Q: What does PBEsol on r2SCAN+rVV10 geometries give for a free-standing ZrO<sub>2</sub> slab (parent phase: polar orthorhombic Pca21, orientation: (011), cation layers: 8) (P along c, adsorption of 2 OH⁻ on the P+ surface and 2 H⁺ on the P− surface per 38 Å²) (remark: not checked against measurements; includes the effect of the field from its faces' net charge)?
A: The slab energy in excess of the bulk crystal and free H<sub>2</sub>O at 0 K, divided by the total area of both surfaces is 0.900 J m⁻² and the formation energy relative to monoclinic P21/c bulk and gas-phase H<sub>2</sub>O at 0 K is 317.9 meV per cation.

Q: What does ωB97X-D3(BJ) give for the gas-phase reaction MoCl5 + Si(OH)(OSiH3)3 → Mo(OSi(OSiH3)3)Cl4 + HCl (second reactant: a molecular model of a lone silanol; surface modeled: silica)?
A: The d(Mo–O) of the new bond in the first product is 1.76 Å, the BO_Mayer(Mo–O) of the new bond in product 1 is 1.16, the Hirshfeld charge q(Mo) in the first product is 0.75 e, the distance between the newly bonded H and Cl atoms in the second product is 1.28 Å and the Mayer bond order of the new H-Cl bond in the second product is 0.99.

Task: estimate the HSE06 ΔSCF on r2SCAN+rVV10 geometries result for the (101) surface of α-cristobalite SiO<sub>2</sub> with NH<sub>2</sub> at a coverage of 4.9 nm⁻² (remark: its lab check passed, but had no case like this; one of several forms of this termination; the surface is metastable, as it has a lower form).
Answer: E<sub>B</sub>(Si 2p3/2) (interior site ~4 Å deep, E<sub>vac</sub> = 0, calibrated to one experimental line) 107.04 eV and E<sub>B</sub>(O 1s) (interior site ~4 Å deep, E<sub>vac</sub> = 0, calibrated to one experimental line) 536.30 eV

Q: What does DFT-HSE06 give for a Zr<sub>Si</sub> center in β-Si<sub>3</sub>N<sub>4</sub> (charge -1, spin 1/2, about Cs symmetry, nucleus: Si with 4 N at 1.72 to 1.76 Å, 3.58 Å from the atom with the most spin, mean of 2 alike) (remark: the isotropic part lacks core polarization)?
A: The ²⁹Si a<sub>iso</sub> is -4.86 MHz and the b(²⁹Si) (A∥ = a + 2b) is -0.47 MHz.

Q: What does DFT-r2SCAN give for H interstitial in amorphous In-Ga-Zn-O (In:Ga:Zn = 10:1:1) (177-atom model no. 3) (remark: a learned potential made the glass; not checked against measurements)?
A: The E<sub>mean</sub> over all O sites − E<sub>min</sub> (lowest found), charge state +1 is 0.85 eV and the root-mean-square deviation of the site energy from its mean over all O sites, q = +1 is 0.37 eV.

Q: What does DFT-HSE06 give for Cu on Zn's site next to F on O's site in wurtzite ZnO (P63mc) (charge +1, spin 1/2, about Cs symmetry, nucleus: Cu with 3 O at 1.87 to 1.90 Å, part of the defect and with the most spin)?
A: The Voronoi atomic spin population ρ is 0.757 electrons, the s-projected spin magnetization within the atom's PAW sphere is 0.007 electrons, the integrated p spin density inside the atomic PAW sphere is 0.010 electrons and the d-projected spin magnetization within the atom's PAW sphere is 0.734 electrons.

Q: What does r2SCAN ΔSCF on HSE06 geometries give for an O atom (bonded to 3 Hf at 1.92 to 2.13 Å; 3.9 Å from the defect's centre; 3.2 Å into the amorphous HfO2 from the interface) at an O vacancy (charge +2; 5.5 Å into the amorphous HfO2 from the interface) in a stack of amorphous HfO<sub>2</sub> film on amorphous SiO<sub>2</sub> (remark: atoms' shifts narrowly missed their lab check; one small model of the interface)?
A: The O 1s binding energy shift with respect to the same atom without the defect is 0.67 eV.

Q: What does PBEsol on r2SCAN geometries give for Ir substituting for Zr in amorphous Ni<sub>50</sub>Zr<sub>50</sub> (sample mean, one value per site) (remark: not checked against measurements; a learned potential made the glass; only 1 site gave a value; sites were chosen for an easy hop of the host's atom)?
A: The energy barrier for hopping into an adjacent Zr vacancy is 0.87 eV.

Q: What does DFT-r2SCAN give for F on O's site next to Li on Zn's site in InGaZnO4 (P2/m) (Ga and Zn ordered in rows, charge 0, on the O site with 1 Zn at 1.98 Å and 3 In at 2.15 to 2.17 Å, atom: F with 1 Li at 2.10 Å and 3 In at 2.27 to 2.29 Å, part of the defect)?
A: The F Bader charge q (ground state) is -0.81 e.

Q: What does DFT-PBEsol give for the Σ5 (310)[001] symmetric tilt coincidence-site-lattice boundary in CsCl-type RuAl with Cl occupying the Ru site (1 solute atom per 0.84 nm²) (remark: not checked against measurements)?
A: The E<sub>seg</sub>,min (from a substitutional site in bulk RuAl, negative if bound) is -1.78 eV.

Task: estimate the DFT-r2SCAN result for Pd migration by the vacancy mechanism in CuAl2 (I4/mcm) (on Al's site, paired with a vacancy of Al).
Answer: QTAIM (Bader) net atomic charge of Pd at the saddle point -1.03 e, magnetic moment of Pd at the transition state 0.0 μ_B, saddle-point relaxation volume -3.3 Å³, shortest Pd–Cu separation in the transition-state geometry 2.48 Å and shortest Pd–Al separation in the transition-state geometry 2.56 Å

Q: What does DFT-r2SCAN give for a free-standing 0.65 nm diameter [111] nanowire of NiAl (Pm-3m) (14 atoms per repeat, as Al7Ni7, 300 K, current along the wire, by projection on atomic spheres)?
A: The ballistic conductance projected onto the under-coordinated atoms, normalised to the total is 90.0 %.

Task: estimate the r2SCAN+rVV10 result for BuSH adsorbed on Mo(110), with half a layer of O in threefold hollows (2×1) (undissociated, 0.89 molecules/nm²) (remark: at best metastable, as a reacted form is lower in r2SCAN+rVV10).
Answer: net Bader charge of the adsorbate 0.12 e and work function change upon adsorption -1.06 eV

Q: What does HSE06 + one-dimensional multiphonon theory give for a Mo<sub>i</sub> center in hexagonal GaN (total magnetization (μB): 3 for q = +3, 2 for q = +2) (remark: from an extrapolated curve; other routes probably dominate; such values missed their lab check badly, and real capture can be far faster)?
A: The direct NMP electron capture cross section, 300 K, charge state +3 is 1.8e-17 cm², the direct NMP electron capture cross section, 150 K, charge state +3 is 8.5e-18 cm², the direct NMP electron capture cross section, 450 K, charge state +3 is 4.9e-17 cm², the nonradiative electron capture coefficient at 300 K, direct multiphonon emission, for a center initially in charge state +3 is 4.7e-10 cm³/s and the thermal activation energy of σ<sub>n</sub> near 300 K, electron capture at q = +3 is 0.05 eV.

Task: estimate the ωB97M-V/C-PCM//B3LYP-D4 result for the aqueous cleavage of the Si-O bond of SiH(OH)2-OSiH3 (a cluster model of hydrogen silsesquioxane) by HF with H3O⁺ (3 further explicit waters, etchant at 1 mol/L, its parts already together, associative path) (remark: this method missed its lab check; the change with temperature is unreliable).
Answer: log10 of the per-bond transition state theory rate in s⁻¹ at 80 °C with 1 M preformed etchant complex 1.4

Q: What does scalar-relativistic r2SCAN give for an isolated neutral Se–Ba atom pair (lowest-energy electronic solution found)?
A: The E<sub>HOMO</sub> at R = 0.7 Å is -3.52 eV, the E<sub>HOMO</sub> at R = 0.8 Å is -3.08 eV, the E<sub>HOMO</sub> at R = 0.9 Å is -2.92 eV, the E<sub>HOMO</sub> at R = 1 Å is -2.57 eV, the E<sub>HOMO</sub> at R = 1.1 Å is -2.17 eV and the E<sub>HOMO</sub> at R = 1.2 Å is -1.83 eV.

Q: What does RPBE//rev-vdW-DF2 give for an adlayer of AlCl on Ni(111) (0.85 nm² cell) (remark: not checked against measurements; a forced packing, past saturation)?
A: The mean energy of adsorption per adsorbed species at 11.8 nm⁻² (more negative = stronger binding, zero = unbound) is -1.53 eV.

Q: What does DFT-r2SCAN give for Sc on Si's site at the extrinsic stacking fault on (111) in SiC (F-43m) (charge -1) (remark: not checked against measurements)?
A: The dopant segregation energy at the site closest to the fault plane, taken from the side of the polar fault with the lower dopant energy, negative values meaning segregation is favored is -0.164 eV.

Task: estimate the LC-ωPBE-D3(BJ)/SMD//B3LYP-D4 result for the Si–Si cleavage step in silicon wet etching by aqueous OH⁻ with N(CH<sub>3</sub>)<sub>4</sub>⁺ (cluster model Si(OH)<sub>3</sub>-SiH<sub>3</sub>) (with 3 extra water molecules treated explicitly, 1 mol L⁻¹ preassembled etchant, via an associative pathway) (remark: this method missed its lab check).
Answer: Gibbs free energy barrier at 25 °C (largest rise from the reactants or any preceding minimum) 53.0 kJ/mol and log10 of the per-bond transition state theory rate in s⁻¹ at 25 °C with 1 M preformed etchant complex 3.5

Q: What does HSE06+rVV10 on r2SCAN+rVV10 geometries give for K single atom on defective free-standing 1H-WSe<sub>2</sub> monolayer with one missing W atom (remark: the same calculation in r2SCAN+rVV10 missed its lab check)?
A: The adsorption energy at the most stable site, relative to the isolated atom (positive = bound) is 3.00 eV, the relative energy of the permeation transition state (reference: isolated atom) is -0.51 eV, the energy relative to an adatom on the pristine sheet at its deepest site is -1.85 eV and the relative energy of the pass-through transition state (zero: adatom on pristine sheet) is 0.64 eV.

Q: What does transition-state theory on r2SCAN+rVV10 give for SiH3(NSi2H6) adsorbed on a full inhibitor layer of (dimethylamino)trimethylsilane (bound by SiMe3(NMe2) → SiC5H14N* + ½ H2; 2.0 per nm²), less one molecule per cell, on clean (110) surface of tungsten (at a gas pressure of 10 Pa, in a 1.48 nm² simulation cell) (remark: not checked against measurements; with estimated vibrations)?
A: The common logarithm of the fraction of sites occupied by the intact molecule at equilibrium at 250 °C, disregarding reactions is 0.0.

Q: What does HSE06 (partly with r2SCAN force constants) + T-matrix and Boltzmann transport give for a Hf<sub>Ga</sub> center in zincblende GaAs (+1 charge state, 1 × 10²⁰ defects per cm³, excluding phonon scattering by free carriers) (remark: the same calculation in r2SCAN missed its lab check on dopants that give free carriers; the defect's scattering is probably a little low; from a small supercell, whose images affect the defect strongly)?
A: The k<sub>L</sub> (T = 200 K) is 31.3 W m⁻¹ K⁻¹, the k<sub>L</sub> (T = 400 K) is 18.5 W m⁻¹ K⁻¹ and the k<sub>L</sub> (T = 600 K) is 13.2 W m⁻¹ K⁻¹.

Task: estimate the rev-vdW-DF2 result for atomic carbon adsorbed as a layer on Si-terminated C54-TiSi<sub>2</sub>(111) (supercell area of 1.36 nm²) (remark: lies above a mixture of thinner and denser layers in rev-vdW-DF2).
Answer: work function for an areal density of 2.2 adsorbates per nm² 4.76 eV and layer-averaged Bader charge of the adsorbates at a surface density of 2.2 nm⁻² -2.25 e

Task: estimate the RPBE//rev-vdW-DF2 result for Rh(CH2CHCH2)(CO)2 adsorbed on Si-terminated MnP-type RhSi(011) (axes b < a < c) (remark: the same calculation in rev-vdW-DF2 missed its lab check).
Answer: adsorption energy ΔE<sub>ads</sub> (exothermic negative) -1.04 eV and formation energy ΔE<sub>f</sub> with respect to solid rhodium and gaseous CH<sub>4</sub>, H<sub>2</sub>O and H<sub>2</sub> 6.68 eV

Q: What does ωB97M-V//r2SCAN+rVV10 give for the ligand transfer F* + Ga(CH3)3 → CH3* + GaF(CH3)2, which hands CH3 to a top Hf atom (originally bonded to 5 F and 3 O) on fluorinated (-111)-oriented slab of monoclinic HfO<sub>2</sub> with 18.3 × 10¹⁴ fluorine atoms per cm² (1.31 nm² supercell) (remark: not checked against measurements; the starting site has a lower form; the surface is metastable, as it has a lower form)?
A: The initial-state adsorption energy E<sub>ads</sub> (negative values indicate binding) is -0.60 eV, the overall reaction energy, separated reactants to separated products is 0.97 eV, the reaction energy from the separated reactants to the adsorbed products, before desorption is 0.03 eV and the desorption energy (E<sub>des</sub>) of the gas-phase product is 0.94 eV.

Q: What does PBE0-D3(BJ)//ωB97X-D3(BJ) give for the gas-phase dissociative electron attachment e⁻ + Mo(NtBu)Me2 → Mo(NtBu)Me + CH3⁻ (remark: not checked against measurements)?
A: The thermochemical threshold at 0 K is 2.66 eV.

Q: What does r2SCAN with HSE06 band edges give for a Pd<sub>i</sub> center in cubic Y<sub>2</sub>O<sub>3</sub> (optimal growth conditions for doping, Pd at 0 eV on a chemical-potential scale where the pure element is 0) (remark: a lower state may be missing; not checked against measurements)?
A: The formation energy E<sub>f</sub> of the defect with charge -4 for a Fermi level at the top of the valence band is 24.91 eV and the defect formation enthalpy with the Fermi energy at midgap is 3.66 eV.

Q: What does PBE0-D3(BJ)//ωB97X-D3(BJ) give for the gas-phase dissociative electron attachment e⁻ + TaCl5(PMe3) → TaCl5⁻ + PMe3 (remark: not checked against measurements)?
A: The thermochemical threshold at 0 K is -1.01 eV.

Q: What does DFT-r2SCAN give for an extra Pb atom in hydrogenated amorphous silicon carbonitride (SiCN:H) with 39% H (charge +2, mean over cells' lowest sites) (remark: this method missed its lab check; the glass is a bond-switching model)?
A: The distance between Pb and the closest atom is 2.37 Å.

Task: estimate the DFT-PBEsol result for antipolar orthorhombic (Pbca) HfO2 with Zr on 75% of the cation sites, with the dopants filling adjacent cation planes in turn, normal to the polar phase's a axis (σ = 0, Zr<sub>24</sub>Hf<sub>8</sub>O<sub>64</sub> supercell) (remark: not checked against measurements).
Answer: total energy difference with respect to the polar Pca2_1 polymorph -12.6 meV per formula unit

Task: estimate the RPBE//r2SCAN+rVV10 result for the reaction Hf(CH3)2* + F* + CH4(g) → Hf(CH3)3* + HF(g) at the added Hf atom (originally bonded to 6 F) on HfF<sub>4</sub>(100) plus one HfF<sub>4</sub> unit (1.52 nm² supercell) (remark: not checked against measurements).
Answer: reaction energy of the ligand's uptake 1.29 eV

Q: What does r2SCAN-D4//ωB97X-D3(BJ) give for gaseous Fe(dmbd) (name: (2,3-dimethylbutadiene)iron) (remark: not checked against measurements; a ground state's spin is unsure; the ion may have a lower form)?
A: The adiabatic electron affinity (EA_a) is 0.54 eV and the anion VDE is 0.86 eV.